First-principles data

electron-induced ion-pair dissociation of gaseous Ru(CO)(PH₃) into CO⁺ and Ru(PH₃)⁻ by CCSD(T)//ωB97X-D3(BJ) (remark: not checked against measurements; a ground state's spin is unsure) → thermochemical threshold energy at 0 K 15.32 eV
the aqueous cleavage of the Si-Cl bond of SiCl3-Cl by acid hydrolysis with H3O⁺, 3 further explicit waters, etchant at 1 mol/L, associative path by r²SCAN-D4/SMD//B3LYP-D4 (remark: this method missed its lab check; probably too high, as the hydronium must stay beside the bond) → Gibbs energy of the reactant complex relative to the separated reactants (25 °C) 46.2 kJ/mol, Gibbs energy of the first transition state relative to the separated reactants (Si-O forms, 25 °C) 80.3 kJ/mol, Gibbs energy of the intermediate relative to the separated reactants (adduct, 25 °C) 65.9 kJ/mol, Gibbs energy of the second transition state relative to the separated reactants (Si-Cl breaks and 2 H transfers, 25 °C) 72.0 kJ/mol, Gibbs energy of the product complex relative to the separated reactants (25 °C) 16.4 kJ/mol
antipolar orthorhombic (Pbca) ZrO2 with Y on 12.5% of the cation sites and compensating vacancies on 3.12% of the O sites, stress-free, one quasi-random Zr28Y4O62 cell by r²SCAN+rVV10 → shortest edge of the pseudocubic cell 5.082 Å, middle edge of the pseudocubic cell 5.144 Å, longest edge of the pseudocubic cell 5.272 Å
alpha-cristobalite SiO₂ (101) surface, single silanol coverage 4.9 /nm², reaction O-MoCl4* + H2O → O-MoCl3(OH)* + HCl (co-reactant's ligand exchange; following O-H* + MoCl5 → O-MoCl4* + HCl; the grafted Mo is bonded to one O of the surface), 1.63 nm² simulation cell by HSE06-D3(BJ)//r²SCAN+rVV10 with a CCSD(T) cluster correction (remark: not checked against measurements) → adsorption energy before reaction (negative if bound) -1.02 eV, reaction energy (from the separated reactants to the separated products) 0.14 eV, reaction energy (from the separated reactants to the adsorbed products, before desorption) -0.28 eV, desorption energy of the gaseous product 0.42 eV
interstitial O₂ in amorphous In-Zn-O (In:Zn = 2:1), site next to a void, relaxing at q = 0 to triplet O₂ with one O–In bond of 2.56 Å and no metal bond on the other O by HISS (remark: a learned potential made the glass; not checked against measurements, and a related check on crystals missed; one site in one model) → transition level below conduction band (0/-2) 0.78 eV, transition level below conduction band (0/-1) 0.70 eV, transition level below conduction band (-1/-2) 0.87 eV
hafnon (HfO₄Si), substitutional Y on the Hf site, energetically preferred configuration in each charge state by DD-r²SCAN (remark: not checked against measurements) → transition level above valence band (0/-1) 0.96 eV, pressure coefficient of the transition level's height above the valence band (0/-1) -6 meV/GPa, pressure coefficient of the transition level's depth below the conduction band (0/-1) 30 meV/GPa
F–Cr pair (neutral atoms, isolated), state: lowest found, energy reference: free atoms by scalar-relativistic MP2 (remark: not checked against measurements) → interaction energy (0.45 Å apart) 652.7 eV, interaction energy (0.5 Å apart) 462.1 eV, interaction energy (0.6 Å apart) 240.3 eV, interaction energy (0.7 Å apart) 132.8 eV, interaction energy (0.8 Å apart) 77.92 eV, interaction energy (0.9 Å apart) 47.80 eV
OH adsorbed on θ-TaN(0001), with a full layer of NH in the places of the next N, coverage 1.12 per nm², intact by r²SCAN+rVV10 (remark: an idealized termination; at best metastable, as a reacted form is lower in r2SCAN+rVV10; a bond of the surface opens) → net Bader charge on the adsorbate -0.63 e, work function change on adsorption 0.01 eV, magnitude of the adsorbate's Hirshfeld spin moment 0.00 μB